Simulation summary

formula  symmetry  system  method  total magnetic moment per atom [Bohr magnetons per atom]
trigonal GeReS2Se2  P3m1  constrained to the PdReS2Se2 lattice  RPBE  0.13